First-principles data

| crystal | symmetry | case | method | work function [eV] |
|---|---|---|---|---|
| (081)-oriented V3Mo2B6 surface | #65 | - | r2SCAN meta-GGA | 4.72 |
| (10-12)-oriented HfZr2C3 surface | #164 | - | r2SCAN meta-GGA | 4.08 |
| (11-23)-oriented LaFe2H6 surface | #191 | - | r2SCAN meta-GGA | 3.22 |
| FeNiSi | Pnma | (112) surface | r2SCAN meta-GGA | 4.76 |
| (010)-oriented Ti3CuGa2 surface | #65 | - | r2SCAN meta-GGA | 4.17 |
| (010)-oriented HfNb2Mo surface | #71 | - | r2SCAN meta-GGA | 4.56 |
| (0001)-oriented Ca2Al3Si surface | #166 | - | r2SCAN meta-GGA | 2.83 |
| (111)-oriented Ni4ZnAl3 surface | #47 | spin polarisation off | r2SCAN meta-GGA | 4.69 |
| (110)-oriented TaW3 surface | #225 | - | r2SCAN meta-GGA | 4.78 |
| (110)-oriented fluorite PaO2 surface | - | - | r2SCAN meta-GGA | 2.31 |
| (103)-oriented TiMnPt2 surface | #123 | - | r2SCAN meta-GGA | 4.41 |
| (40-3)-oriented V7W2Mo2 surface | #12 | - | r2SCAN meta-GGA | 4.73 |
| (011)-oriented Pt4Si surface | #57 | - | r2SCAN meta-GGA | 5.35 |
| (01-11)-oriented Cr5Ga surface | #164 | - | r2SCAN meta-GGA | 3.82 |
| nickeline (NiAs) | #194 | (10-12)-oriented surface, spin polarisation off | r²SCAN+rVV10 | 5.10 |
| L10 MnPd | P4/mmm | (211) surface | r2SCAN meta-GGA | 4.21 |